First-principles data

hydroxylated monoclinic HfO2(-111), with 2.3 terminal OH and 2.3 bridging OH per nm², C atom (in C8H11O2Si; bonded to 2 C and Si) of the adsorbed product of the step O-H* + SiPh(OMe)3 → O-SiPh(OMe)2* + MeOH, coverage 0.76 per nm² by r2SCAN+rVV10 (remark: the product may have lower forms) → bond length C-C 1.40 Å, bond length C-Si 1.89 Å, height above the adsorbate-free surface's top heavy atom 2.3 Å
alpha-quartz SiO2 in P3221, C on O's site next to C on O's site, charge -1, C1 symmetry by HSE06 at r2SCAN's lattice → bond length C-C (at the defect) 1.490 Å